| Formula | Space group | Case | Functional | Remark | Defect formation enthalpy ΔHf [eV] |
|---|---|---|---|---|---|
| Pt₃Pd₃GeSi₂ | P31m | neutral Si-on-Pd antisite defect, 27-site supercell, all Δμ = 0 relative to the elemental phases | optB88-vdW | doubtful: it includes the strain energy of another functional's geometry | 1.57 |